We ran r2SCAN+rVV10 on NH3 on fluorinated monoclinic HfO2(001) with F_br at 7.6 nm⁻² (0.95 intact molecules per nm²) (remark: one of several forms of this termination; the surface is metastable, as it has a lower form) and found that its shortest bond from adsorbate N to surface Hf is 2.33 Å, its length of the shortest N-H···O H-bond, measured from the adsorbate H atom to the acceptor is 2.15 Å and its maximum change in N–H bond length upon adsorption is 0.010 Å.